Computed values

Calculations on titanium-site aluminum (Al_Ti) in Ca2Ti3O8 (C2/m) (Wyckoff 2a (0, 0, 0), at the chemical potential limit that most favors the defect) with r²SCAN with HSE06 band edges (remark: further charges may be stable) yield an E_form at the VBM (q = 0) of 1.81 eV and an E_form at the VBM (q = -1) of 2.82 eV. Calculations on a sulfur vacancy (V_S) in Sc2SeS2 (Immm) (at the chemical potential limit most favorable to the defect) with r²SCAN with HSE06 band edges (remark: further charges may be stable) yield an E_form at the VBM (q = +2) of -1.12 eV, an E_form at the VBM (q = +1) of 0.43 eV and an E_form at the VBM (q = 0) of 2.35 eV. With r²SCAN with HSE06 band edges, we obtain for germanium-site antimony (Sb_Ge) in pyrochlore indium digermanate (at the chemical potential limit most favorable to the defect) (remark: further charges may be stable) an E_form at the VBM (q = +1) of -2.60 eV and an E_form at the VBM (q = 0) of 0.48 eV. With r²SCAN with HSE06 band edges, we obtain for phosphorus-site nitrogen (N_P) in RuP3 (P-1) (Wyckoff position 2i (0.16, 0.78, 0.34), at the chemical potential limit that most favours the defect) an E_form at the VBM (q = 0) of 2.08 eV, an E_form at the VBM (q = -1) of 3.49 eV and an E_form at the VBM (q = -2) of 5.62 eV.